Simulation summary

Q: What does PBEsol give for Ta2Nb2CN3 [I4/mmm] (at 10 GPa)?
A: The density of states within about 0.2 eV of the Fermi level is 0.422 states/eV per atom.

Q: What does PBE give for LiAu [Pm-3m] (on the lattice of LiHg)?
A: The density of states within about 0.2 eV of the Fermi level is 0.221 states/eV per atom, the elastic constant C11 is 13.48 GPa, the elastic constant C12 is 18.41 GPa and the elastic constant C44 is 20.44 GPa.

Q: What does r2SCAN give for TiNbRu2 [Fm-3m] (remark: doubtful)?
A: The density of states within about 0.2 eV of the Fermi level is 0.780 states/eV per atom.

Q: What does PBE give for ordered In0.5Ga0.5As0.5Sb0.5 [P3m1] (lattice parameters set to InGaPSb values)?
A: The density of states within about 0.2 eV of the Fermi level is 0.061 states/eV per atom.

Task: estimate the rVV10 result for Hf2SSeTe2 [P3m1] (remark: doubtful).
Answer: density of states within about 0.2 eV of the Fermi level 0.353 states/eV per atom

Task: estimate the PBE result for La2Ag4ZnGa [R-3m].
Answer: density of states within about 0.2 eV of the Fermi level 0.522 states/eV per atom

Q: What does TPSS give for InN [P-6m2]?
A: The density of states within about 0.2 eV of the Fermi level is 0.152 states/eV per atom, the mean Fermi velocity is 3.952 10⁵ m/s and the energy relative to the wurtzite structure is 472.0 meV/atom.

Q: What does r2SCAN give for a sheet of ReW2S3Se3?
A: The density of states within about 0.2 eV of the Fermi level is 0.712 states/eV per atom.

Task: estimate the PBEsol result for hcp lithium [P6_3/mmc].
Answer: density of states within about 0.2 eV of the Fermi level 0.492 states/eV per atom and mean Fermi velocity 7.659 10⁵ m/s

Task: estimate the r2SCAN+rVV10 result for Ag5NiSn2 [Pmm2].
Answer: density of states within about 0.2 eV of the Fermi level 0.325 states/eV per atom

Task: estimate the RPBE result for ordered W0.5Mo1.5IrPt [Pmm2] (uniaxial strain ∥ [010]: +3.6%, transverse dimensions constant).
Answer: density of states within about 0.2 eV of the Fermi level 0.589 states/eV per atom

Task: estimate the r2SCAN result for Ge2Si [I4/mmm] (remark: doubtful).
Answer: density of states within about 0.2 eV of the Fermi level 0.390 states/eV per atom

Task: estimate the MS2 result for fcc iridium (at p = 10 GPa).
Answer: density of states within about 0.2 eV of the Fermi level 0.829 states/eV per atom and mean Fermi velocity 8.450 10⁵ m/s

Q: What does LAK give for K2AuPCl6 [Fm-3m]?
A: The density of states within about 0.2 eV of the Fermi level is 0.045 states/eV per atom.

Task: estimate the PBE result for ordered Zr0.5Ti0.5Si [Pmc2_1].
Answer: density of states within about 0.2 eV of the Fermi level 0.291 states/eV per atom

Q: What does r2SCAN give for LiAg3Pd2H4 [Amm2] (+1% uniaxial deformation along [100])?
A: The density of states within about 0.2 eV of the Fermi level is 0.110 states/eV per atom.